First-principles data

Within DFT-PBE, Ag2NiSn (P4/nmm) is found to have a density of states N(E) averaged over approximately E_F ± 0.2 eV of 0.431 states/eV per atom.
LaAl4 (I4/mmm) was studied in revPBE (remark: without LO-TO splitting), where its highest Γ-point phonon frequency equals 367 1/cm.